## Co at the Σ17 (410)[001] symmetric tilt grain boundary in fcc Cu, substituting for Cu 1.5 Å from the boundary plane, one solute atom per 0.79 nm²
r2SCAN meta-GGA results
remark: this method missed its lab check
energy change on moving the solute from a substitutional site in bulk Cu to the segregation site: 0.04 eV